ordered Ge$_{0.5}$Si$_{0.5}$O$_{2}$ [#65], Cl$_{O}$ (next to 1 Ge and 2 Si), substitution level 1/16 by GGA-PBEsol -> substitution energy 5.86 eV
Pd$_{3}$Ag (100) [#139], slab thickness = 5.8 Å by GGA-PBE -> work function Φ 4.79 eV